Within HSE06, a C dangling bond (backed by three C, a C on a Si site of the top layer) with added OH near the interface of SiO2 on the polar faces of 4H-SiC (model 4) (1.1 Å into the 4H-SiC from interface 1, the Si face, (0001), of 4H-SiC against SiO2) (remark: one site in one model; shallow levels aren't counted; a lower structure may be missing) is found to have a stable charge state q for all Fermi levels in the 4H-SiC gap of 0.00 e.